Calculated properties

6H-BaFeO3, Fe-site Mn (site 2 of 2), 1 in 6 by DFT-HSE06 => density of states within about 0.4 eV of the Fermi level 0.099 states/eV per atom, spin polarisation near the Fermi level 93.73 %, net spin moment of the cell 23 μB, largest spin moment on one atom 4.074 μB
C40 TaSi2 in P6422, Au substituting for Ta, 16.7% Au by DFT-PBEsol => density of states within about 0.4 eV of the Fermi level 0.303 states/eV per atom